First-principles data

LaYNi4Sn2 [P-6m2]; DFT-r2SCAN; stiffness coefficient c11: 181 GPa; stiffness coefficient c12: 89.1 GPa; stiffness coefficient c13: 51.7 GPa; stiffness coefficient c33: 78.2 GPa; stiffness coefficient c44: 34.2 GPa
tetragonal intermetallic SrZn₂In₂ [I4/mmm, tetragonal]; DFT-r2SCAN; mean Bader basin volume V_Bader of Sr: 21.0 Å³; mean Bader basin volume V_Bader of Zn: 20.9 Å³; mean Bader basin volume V_Bader of In: 29.1 Å³
tetragonal intermetallic MgAgGa [I4mm, tetragonal]; DFT-r2SCAN; occupation n_4d per Ag atom: 9.8; band center ε_4d − E_F of occupied Ag states: -5.75 eV; occupation n_4s per Ga atom: 1.6; band center ε_4s − E_F of occupied Ga states: -6.42 eV; occupation n_4p per Ga atom: 2.9; band center ε_4p − E_F of occupied Ga states: -3.25 eV
Sr2Zn3Al4Ge [P-4m2]; DFT-r2SCAN; absorptive part of the interband relative permittivity at 3 eV: 20; absorptive part of the interband relative permittivity at 5 eV: 4.8